First-principles data

formula, space group, functional, result
Cu-Ag compound Cu3Ag, Cmmm, DFT-r2SCAN, CIELAB lightness L* 86; color coordinate a* 1; b* value 10; C*_ab 10
full-Heusler SnHgBa2, -, DFT-r2SCAN, V/N 37.6 Å³/atom
La-Y-Ir-Ga compound LaYIr2Ga2, P-3m1, DFT-r2SCAN, Drude plasma frequency 4.49 eV; rms electron group velocity at E_F 5.49 ×10⁵ m/s; ρ_0 × λ 14.2 ×10⁻¹⁶ Ω m²; min. plasma freq. 3.52 eV; maximum Drude plasma frequency 4.90 eV; ρλ product along the best axis 12.3 ×10⁻¹⁶ Ω m²
V-Ni-Pd compound VNi2Pd6, C2/m, DFT-r2SCAN, shortest V–Pd bond length 2.56 Å; shortest Ni–Pd bond length 2.59 Å
MoTmO4F, P21/c, DFT-r2SCAN, heat of formation -3.11 eV per atom
lithium uranium chloride (LiUCl6), C2, r2SCAN+rVV10, shortest Li–Cl bond length 2.52 Å; shortest U–Cl bond length 2.52 Å
Al2Cu2PtPdTi2, P-4m2, DFT-r2SCAN, CIELAB lightness L* 73; color coordinate a* 4; b* value 6; C*_ab 7
FeGeOSe, P212121, DFT-r2SCAN, average electron effective mass 0.95 m₀
Np2Rb3O5F2, I4/mmm, DFT-r2SCAN, spontaneous magnetization 0.27 T
Ti3TaCo4, R-3m, DFT-r2SCAN, CIELAB lightness L* 75; color coordinate a* 1; b* value -3; C*_ab 4
Li6PuO6, R-3m, r2SCAN+U, Li-site V_zz 0.152 ×10²¹ V/m²; EFG asymmetry parameter η at the Li site 0.04; Li NQCC (absolute value) 0.147 MHz; highest Li NQR frequency 0.073 MHz; O-site V_zz 3.80 ×10²¹ V/m²; EFG asymmetry parameter η at the O site 0.73
lanthanum silver copper sulfide (La4AgCu6S10), P-1, DFT-r2SCAN, V/N 19.6 Å³/atom